First-principles data

gaseous GeMe3(SiH3), name: trimethyl(silyl)germane by ωB97M-V without VV10//ωB97X-D3(BJ) (remark: not checked against measurements) -> mean static electronic polarizability 15.2 Å³